First-principles data

r2SCAN+U run on Mg2NiWO6 (R3), at 600 K finished: frequency ω at which the normalized cumulative κL of 100 nm grains reaches 50% = 76 cm⁻¹, frequency ω at which the normalized cumulative κL of 100 nm grains reaches 90% = 198 cm⁻¹
PBEsol on HSE06 bands run on delafossite copper scandium oxide (R-3m), n-type carriers (remark: The mobility isn't shown to be converged with the carriers' mesh of wavevectors; The power factor isn't converged with the carriers' mesh of wavevectors) finished: 300 K charge-carrier drift mobility parallel to the a-axis = 85 cm²/Vs, drift mobility along the c axis at room temperature = 65 cm²/Vs
r2SCAN meta-GGA run on Mn4RhS8 (C2/m) finished: rms atomic displacement of manganese per Cartesian direction at 0 K = 0.044 Å, rms atomic displacement of rhodium per Cartesian direction at 0 K = 0.036 Å, rms atomic displacement of sulfur per Cartesian direction at 0 K = 0.050 Å
r2SCAN+rVV10 run on CaCuVTe3 (P21/m) finished: mean phonon frequency ⟨ω⟩ for Ca atoms = 142 cm⁻¹, mean phonon frequency ⟨ω⟩ for Cu atoms = 116 cm⁻¹, mean phonon frequency ⟨ω⟩ for V atoms = 166 cm⁻¹, mean phonon frequency ⟨ω⟩ for Te atoms = 104 cm⁻¹